DFT results

ZnCd4S3Se2 (Immm) was studied in r2SCAN, where its V/N equals 20.6 Å³/atom.

Within PET-OMAD-S (machine-learned potential), Zn$_2$AgPd$_8$ (#12) is found to have a V/N of 14.4 Å³/atom.

Within PBEsol, Ga$_2$NiRuLa (#129) is found to have a V/N of 17.7 Å³/atom.

Within rSCAN, NbCrBa$_2$O$_6$ (#225) (remark: not the ground state) is found to have a V/N of 13.0 Å³/atom.

Within HSE06+D3, Bi$_2$Sb$_4$S$_3$Te$_6$ (#8) is found to have a V/N of 30.6 Å³/atom.

ZnCd$_4$Se$_5$ (#160) was studied in HSE06, where its V/N equals 27.8 Å³/atom.

As3Se4 (R-3m) was studied in rVV10, where its V/N equals 24.2 Å³/atom.

Pd$_4$Pt$_2$La$_2$B (#139) was studied in PBEsol, where its V/N equals 17.0 Å³/atom.